First-principles data

LAK on r2SCAN geometries predicts that an O atom (bonded to 1 In and 3 Zn; 3.95 Å from the defect) at interstitial H (charge -1; as a hydroxyl; nearest metals Zn at 2.3 Å, Zn at 2.5 Å, Zn at 2.7 Å, In at 2.7 Å and In at 2.7 Å) in a-InZnO (In:Zn = 1:3) (remark: such values missed their lab check; a learned potential made the glass; it may ionize in a larger cell; metals trap two of the electrons, and in HSE06 such forms are almost never as stable as charge +1) has a quadrupole coupling C_Q of ¹⁷O of 2.27 MHz.